{"compound": "Al3YN4", "space_group": "No. 8", "system": "substitutional Mo on the Al site, atomically ordered alloy, substitution at the 2a Wyckoff site, 4 neighbouring N atoms, average site–N distance 1.95 Å", "method": "hybrid DFT (HSE06)", "d_min(Mo–N), q = 0 [Å]": 1.92, "Mo dopant offset from the lattice site at q = 0 [Å]": 0.19, "d_min(Mo–N), q = -1 [Å]": 1.99, "Mo dopant offset from the lattice site at q = -1 [Å]": 0.24}